Simulation summary

r²SCAN run on Pd3In [Pm-3m], +1% uniaxial strain along [001] finished: density of states within about 0.2 eV of the Fermi level = 0.729 states/eV per atom, mean Fermi velocity = 3.864 10⁵ m/s, energy relative to the unstrained cell = 0.202 meV/atom, uniaxial stress, positive in tension = 0.499 GPa